YNiP in P63/mmc, neutral P-on-Ni antisite, 36-atom cell
functional: r²SCAN
density of states within about 0.4 eV of the Fermi level: 0.467 states/eV per atom

HfMn4Ti in F-43m, Mo-for-Ti substitution, substituted fraction x = 1/4
functional: revTPSS
density of states within about 0.4 eV of the Fermi level: 1.146 states/eV per atom
spin polarisation near the Fermi level: 33.27 %
net spin moment of the cell: 14.17 μB
largest spin moment on one atom: 1.143 μB

Al4Ni3Pt in I4/mmm
functional: LDA
density of states within about 0.4 eV of the Fermi level: 0.416 states/eV per atom

ScTi2Co3 in P4/mmm, Ir substituting for Co (13-fold site), 1 in 12
functional: r²SCAN
density of states within about 0.4 eV of the Fermi level: 0.461 states/eV per atom
spin polarisation near the Fermi level: 64.97 %
net spin moment of the cell: 8.084 μB
largest spin moment on one atom: 1.371 μB

InBi in P4/nmm, Al substituting for In, 1 in 16
functional: HSE06
density of states within about 0.4 eV of the Fermi level: 0.280 states/eV per atom

FeO6Sb2 in P42/mnm, neutral O vacancy (site 1 of 2), calculated in a cell of 36 atoms
functional: r²SCAN+rVV10
density of states within about 0.4 eV of the Fermi level: 0.180 states/eV per atom
spin polarisation near the Fermi level: -68.09 %
net spin moment of the cell: 17.21 μB
largest spin moment on one atom: 3.787 μB

A15 Cr3Pt, Sn-for-Pt substitution, substituted fraction x = 1/8
functional: r²SCAN
density of states within about 0.4 eV of the Fermi level: 1.199 states/eV per atom

AlN2Zr3 in P63/mmc, Hf-for-Zr substitution (6-fold site), substituted fraction x = 1/24
functional: optB88-vdW
density of states within about 0.4 eV of the Fermi level: 0.451 states/eV per atom

body-centered cubic V, Ti on a lattice site, x_Ti = 12.5%
functional: r²SCAN
density of states within about 0.4 eV of the Fermi level: 1.673 states/eV per atom

BiPd6Zn in P4/mmm, Sb-for-Bi substitution, substituted fraction x = 1/4
functional: PBEsol
density of states within about 0.4 eV of the Fermi level: 0.665 states/eV per atom

C2N3Nb3Ta2 in P3m1
functional: HSE06
density of states within about 0.4 eV of the Fermi level: 0.361 states/eV per atom

G-phase Al12Mn
functional: LDA
density of states within about 0.4 eV of the Fermi level: 0.303 states/eV per atom

C2Ti2V in C2/m
functional: PBEsol
density of states within about 0.4 eV of the Fermi level: 0.561 states/eV per atom

Al2Au4LaZn in R-3m, Cu-for-Zn substitution, substituted fraction x = 1/4
functional: r²SCAN
density of states within about 0.4 eV of the Fermi level: 0.370 states/eV per atom

D022 Al3Nb, In-for-Nb substitution, x_In = 20%
functional: HISS
density of states within about 0.4 eV of the Fermi level: 0.318 states/eV per atom

MnPt2Ta in P4/mmm
functional: r²SCAN
density of states within about 0.4 eV of the Fermi level: 0.390 states/eV per atom
spin polarisation near the Fermi level: -38.40 %
largest spin moment on one atom: 3.136 μB

L10 NiPt in P4/mmm, Ru-for-Pt substitution, substituted fraction x = 1/16
functional: PBEsol
density of states within about 0.4 eV of the Fermi level: 1.598 states/eV per atom
spin polarisation near the Fermi level: -18.81 %
net spin moment of the cell: 11.63 μB
largest spin moment on one atom: 0.540 μB

As4Ba2Fe2OTi2 in Fmmm, S-for-As substitution (next to 4 Ti), substituted fraction x = 1/12
functional: r²SCAN
density of states within about 0.4 eV of the Fermi level: 0.613 states/eV per atom

V15Rh in Pm-3m, Ti substituting for V (site 4 of 4), 1 in 30
functional: HSE06
remark: doubtful: the cells may differ in a second way, such as a distortion that only some of them made, so their differences needn't come from the stated change
density of states within about 0.4 eV of the Fermi level: 1.022 states/eV per atom

Cl3Ti in C2/c
functional: rVV10
density of states within about 0.4 eV of the Fermi level: 0.544 states/eV per atom
largest spin moment on one atom: 0.804 μB

Mg4PdBi in C2/c, neutral Bi-on-Mg antisite (4-fold site), 24-atom cell
functional: optB88-vdW
density of states within about 0.4 eV of the Fermi level: 0.323 states/eV per atom

CoSi4 in I4/mmm, Ge-for-Si substitution, substituted fraction x = 1/20
functional: r²SCAN+SOC
density of states within about 0.4 eV of the Fermi level: 0.253 states/eV per atom

CuLi4 in I4/m
functional: PBEsol
density of states within about 0.4 eV of the Fermi level: 0.387 states/eV per atom

Pt5Rh6Ta in Cmmm
functional: r²SCAN
density of states within about 0.4 eV of the Fermi level: 1.101 states/eV per atom

Co2AlGa3 in Pn-3m
functional: WC
density of states within about 0.4 eV of the Fermi level: 0.614 states/eV per atom

alpha-Cu3V2O8 in P-1, Mn substituting for Cu (4-fold site), 1 in 6
functional: PBEsol
density of states within about 0.4 eV of the Fermi level: 0.284 states/eV per atom
spin polarisation near the Fermi level: -43.26 %
net spin moment of the cell: 7.968 μB
largest spin moment on one atom: 3.212 μB

Ba3Cu4Sb4 in P-1, Au substituting for Cu (3-fold site), 1 in 12
functional: r²SCAN
density of states within about 0.4 eV of the Fermi level: 0.227 states/eV per atom

AlMn in Pm-3m, Re-for-Al substitution, substituted fraction x = 1/16
functional: HISS
density of states within about 0.4 eV of the Fermi level: 0.299 states/eV per atom
spin polarisation near the Fermi level: -14.24 %
largest spin moment on one atom: 4.105 μB

Cu2O4S2Sb2Y in I4/mmm, neutral Sb vacancy, calculated in a cell of 44 atoms
functional: HISS
density of states within about 0.4 eV of the Fermi level: 0.229 states/eV per atom

CoIrNi2Sc4 in R-3m, Ti-for-Sc substitution (8-fold site), substituted fraction x = 1/16
functional: HSE06
density of states within about 0.4 eV of the Fermi level: 0.489 states/eV per atom

BaSi2 in P6/mmm
functional: LDA
density of states within about 0.4 eV of the Fermi level: 0.548 states/eV per atom

CsCl-type RuV, Mn-for-vanadium substitution, x_Mn = 12.5%
functional: r²SCAN+rVV10
remark: doubtful: the cells may be in different spin or electronic states, so their differences needn't come from the stated change
density of states within about 0.4 eV of the Fermi level: 0.915 states/eV per atom